iron substituting for gallium together with added hydrogen near the amorphous Al<sub>2</sub>O<sub>3</sub>/amorphous InGaZnO<sub>4</sub> interface (2.3 Å into the amorphous InGaZnO4 from interface 1) was studied in TASK (remark: one site in one model; the glass itself may hold the carrier; the same calculation in HSE06 missed its lab check), where its Fermi level above the amorphous InGaZnO<sub>4</sub> VBM at which charge states +2 and +1 have equal formation energy equals 0.14 eV.
CHNC adsorbed on Si-terminated IrSi(011) (axes b < a < c) was studied in rev-vdW-DF2, where its net Bader charge of the adsorbate equals -0.86 e, its adsorption-induced work function change at a coverage of one adsorbate per 1.57 nm² equals -0.04 eV and its highest harmonic vibrational frequency of the adsorbate equals 3043 cm-1.
A Si atom (bonded to 2 Cl, and to 3 Rh of the surface) of intact adsorbed SiCl2 on clean (111) surface of rhodium (coverage 1.01 per nm²) was studied in PBEsol ΔSCF on r²SCAN+rVV10 geometries (remark: not checked against measurements; at best metastable, as a reacted form is lower), where its Si 2p3/2 binding energy shift relative to Si bonded to 2 Cl in gas-phase SiCl<sub>2</sub>, with the work function of the adsorbate-free surface added equals -3.58 eV.
Within LC-ωPBE-D3(BJ)/SMD//B3LYP-D4, the wet-etch step in which aqueous OH⁻ breaks the Si-Ge bond of the SiGe cluster model SiH<sub>2</sub>(OH)-Ge(SiH<sub>3</sub>)<sub>3</sub> (3 further explicit waters, etchant at 1 mol/L, direct path with no adduct) (remark: this method missed its lab check; ωB97M-V's barriers for Ge and SiGe are far above those from measured etch rates) is found to have a ΔG‡(25 °C, largest rise from reactants or any earlier minimum) of 65.5 kJ/mol and a log10 of the Eyring rate constant per bond (s⁻¹) at 25 °C and 1 M etchant of 1.3.
Within r²SCAN-D4//ωB97X-D3(BJ), the gas-phase reaction HfCpCl3 + cyclo[OSiH2OSiH2OSiH2] → Hf(OSiH2OSiH2OSiH2(cyclo[CHCHCHCHCH]))Cl3 (second reactant: a molecular model of a siloxane ring of three Si; surface modeled: silica) (remark: not checked against measurements; the new group bends back onto the metal, which a surface may not allow) is found to have an enthalpy of reaction at 298 K of 49.0 kJ/mol.
a substrate-free ZrO<sub>2</sub> film 6 cation layers thick, cut parallel to the (100) plane of the cubic Fm-3m crystal (bare, held to its symmetry) was studied in PBEsol on r²SCAN+rVV10 geometries (remark: not checked against measurements), where its total energy of the corresponding bulk phase relative to the bulk m-phase (P21/c) equals 143.3 meV per cation.
The reaction NH2* + BuSH → SBu* + NH3 (BuSH = butanethiol) on amorphous Si2N2O with 1.7 NH2, 3.4 OH and 3.4 NH per nm² (1.18 nm² cell, gas at 10 Pa) was studied in transition-state theory on r²SCAN+rVV10 (remark: this method missed its lab check on sticking probabilities; its edge-sharing tetrahedra may be unusually reactive; one patch of a glass that a learned potential made; the slab has a lower form), where its log₁₀ of the net reaction rate per surface site (s⁻¹) at 150 °C, side reactions ignored equals -8.1, its log₁₀ of the net reaction rate per surface site (s⁻¹) at 250 °C, side reactions ignored equals -6.9, its log₁₀ of the net reaction rate per surface site (s⁻¹) at 350 °C, side reactions ignored equals -6.0 and its log₁₀ of the net reaction rate per surface site (s⁻¹) at 450 °C, side reactions ignored equals -5.3.
Mo(cyclo-CCHCHCHCH)(CO)<sub>2</sub>(NO) adsorbed on the Mo(321) surface was studied in rev-vdW-DF2, where its longest C–O bond in the adsorbed species equals 1.32 Å, its r(Mo–O) within the adsorbate equals 2.18 Å, its r(Mo–N) within the adsorbate equals 2.11 Å and its r(N–O) within the adsorbate equals 1.37 Å.
Within optB88-vdW//rev-vdW-DF2, CNC(CH3)(O)NC(ads) → CNC(CH3)NC(ads) + O(ads) on the Ni(111) surface (remark: not checked against measurements) is found to have a reaction energy E<sub>rxn</sub>, non-interacting separate adsorbates of -1.38 eV.
the fcc Cu(111) / Hf-terminated CuAl2-type Hf2Si(110) junction (listed from the bottom up, matched at 13:3 surface cells, strained by up to 0.9%, each crystal's close-packed rows turned from the last one's by 11°) was studied in GGA-PBEsol (remark: the same calculation in r2SCAN missed its lab check; an idealized interface), where its work of adhesion between the lower Cu and the upper Hf<sub>2</sub>Si equals 3.28 J m-2.
The etch step *ReO2 + *O → ReO3(g) (the Re is an adatom, and takes O from the terrace) on Re(0001) with 1.0 O per nm² on its terrace (1.05 nm² cell) was studied in transition-state theory on RPBE//r²SCAN+rVV10 (remark: not checked against measurements; a higher saddle may lie on the way; the products lie above the transition state), where its base-10 logarithm of the rate constant over the barrier, in s⁻¹, at 25 °C equals -7.3, its base-10 logarithm of the rate constant over the barrier, in s⁻¹, at 250 °C equals 1.4 and its base-10 logarithm of the rate constant over the barrier, in s⁻¹, at 600 °C equals 6.1.
A Hf<sub>i</sub> center in silicon (charge +1, spin 3/2, about Td symmetry, nucleus: Si with 4 Si at 2.32 to 2.46 Å and 1 Hf at 2.52 Å, 2.52 Å from the atom with the most spin, mean of 4 alike) was studied in HSE06 hybrid DFT (remark: the isotropic part lacks core polarization), where its ²⁹Si principal hyperfine coupling constant (smallest in magnitude) equals -5.99 MHz, its intermediate-magnitude principal value of the ²⁹Si hyperfine tensor equals -5.99 MHz and its ²⁹Si principal hyperfine coupling constant of largest magnitude equals -8.81 MHz.
the gas-phase reaction SbF3 + NH3 → SbF2(NH2) + HF was studied in CCSD(T)//PBE0-D3(BJ) (remark: not checked against measurements), where its reaction enthalpy at 298 K equals 52.8 kJ/mol.
a near-interface Si dangling bond backed by three N, Si<sub>3</sub>N<sub>4</sub> on the polar faces of Al<sub>0.25</sub>Ga<sub>0.75</sub>N (5.1 Å into the amorphous Si3N4 from interface 2, the N face, (000-1), of Al0.25Ga0.75N against Si3N4, total charge 0, reaction: Si-H + H′2 → Si-H′ + HH′) was studied in HISS (remark: one path at one site in one model; the products have a lower arrangement; not checked against measurements), where its energy of the transition state relative to the final state equals 0.77 eV and its total-energy change from initial to final state equals 1.77 eV.
An O atom (bonded to 2 In and 1 Ga; 3.17 Å from the defect) at an O vacancy holding one H (charge +1; as H on metal; the missing O was bonded to 3 In; nearest metals In at 2.0 Å, In at 2.0 Å, In at 2.2 Å, Ga at 3.5 Å and Zn at 3.7 Å) in In-Ga-Zn oxide (amorphous, 3:1:2 metal atomic ratio) was studied in LAK on r²SCAN geometries (remark: such values missed their lab check; a learned potential made the glass), where its electric quadrupole coupling constant C_Q of the O-17 nucleus equals 4.37 MHz.
Within G0W0@r²SCAN + r²SCAN+rVV10 relaxation energies, a B<sub>Se</sub> center in 2H-molybdenum diselenide (remark: not converged with the cell's size; not checked against measurements) is found to have a (0/1-) charge transition level above the VBM of 0.24 eV.
Interstitial N in α-Al2O3 (space group R-3c) (charge +2, spin 1/2, about C1 symmetry, nucleus: O with 1 N at 1.33 Å and 3 Al at 1.90 to 2.13 Å, 1.33 Å from the atom with the most spin) was studied in r²SCAN on HSE06 geometries (remark: a lower, rearranged state exists; in a test radical the isotropic part was over 25% off the all-electron value), where its ¹⁷O isotropic hyperfine coupling constant equals -17.7 MHz and its ¹⁷O axial hyperfine parameter b with A∥ = a + 2b equals -20.2 MHz.
Within r2SCAN meta-GGA, an O vacancy (charge +2) in amorphous In-Ga-Zn oxide (In:Ga:Zn = 3:2:1) (remark: not checked against measurements; a learned potential made the glass; without the cell's charged background, about 0.2 eV higher per unit of positive charge; with the core hole its sign may differ; some sites include a lasting rearrangement of the glass) is found to have an O 1s core-level shift ΔE<sub>B</sub> in the initial-state approximation, averaged over all O within 4 Å of the defect and referenced to those atoms without the defect (mean value for 8 sites) of 0.08 eV, an initial-state ΔE<sub>B</sub>(O 1s) (mean for the defect's O neighbors within 4 Å, referenced to the same atoms in the defect-free cell, lowest of 8 sites) of -0.06 eV and a ΔBE(O 1s) (initial state, with defect minus without for the same atoms, mean over O at r ≤ 4 Å from the defect, max over 8 sites) of 0.27 eV.
A C atom (in CH3; bonded to 3 H, and to Ga of the surface) of the adsorbed product of the step AlMe2* → AlMe* + Me* (earlier: AlMe3 monomer dissociates at its bond to Me) on clean amorphous InGaZnO<sub>4</sub> surface (coverage 0.86 per nm²) was studied in r²SCAN on r²SCAN+rVV10 geometries (remark: one small patch, and a learned potential made the glass; the product may have lower forms), where its ground-state Bader charge of C equals -0.44 e, its final-state partial charge on C from Bader analysis, including the charge of the core hole equals -1.21 e and its adsorbate Bader electron gain in the core-hole state (overstates charge transfer) equals 0.39.
Within ωB97M-V//ωB97X-D3(BJ), the SiHBr⁻ + H dissociation channel of isolated SiH<sub>2</sub>Br⁻ (remark: not checked against measurements) is found to have a dissociation energy (T = 0 K) of 3.25 eV.
ZrO<sub>2</sub>:C (Pca2₁, C on 3.12% of cation sites) (stress-free, one quasi-random Zr31CO64 cell, uniform polarization reversal with oxygen crossing the cation planes, through Pbcm) was studied in r²SCAN+rVV10 (remark: this method missed its lab check; real films switch at far lower fields), where its intrinsic E<sub>c</sub> from the steepest slope of the path (forward) equals 20.8 MV/cm and its theoretical intrinsic coercivity from the steepest slope of the polarization-reversal path, backward equals 30.8 MV/cm.
Within optB88-vdW//rev-vdW-DF2, the reaction Si(CH3)(OC(CH3)(CHC(CH3)(O)))* → SiOC(CH3)(CHC(CH3)(O))* + CH3* on Ir(111) (remark: not checked against measurements) is found to have a reaction energy E<sub>rxn</sub>, non-interacting separate adsorbates of 0.72 eV.
The band of the rock of CH3 bonded to N (the 3rd highest in wavenumber of 4 such; one mode per cell) at the reacting site after the step SiMe3(NMe2) → SiMe3* + NMe2* on bare AlN(10-10) (0.9 nm² cell) was studied in GGA-PBEsol (remark: not checked against measurements; the product may have lower forms; rough, from few k-points), where its in-plane IR intensity per cell (x + y) equals 0.1 km/mol.
Within HSE06 ΔSCF on r²SCAN+rVV10 geometries, a surface Ge atom (bonded to 3 Ge, and to O of the adsorbate; 3.2 Å below the adsorbate-free surface's top heavy atom) beside reacted O3 (split into O (on Ge) and O2 (on Ge)) on bare Ge(100), with buckled dimers (p(2×2)) (coverage 0.78 per nm²) (remark: a 3p hole stands in for the 3d one; other products may be lower) is found to have a Ge 3d5/2 BE (vs. E<sub>vac</sub> of the adsorbate-free surface, one-point calibration to experiment) of 34.47 eV and a Ge 3d5/2 core-level shift with respect to the substrate line of 0.64 eV.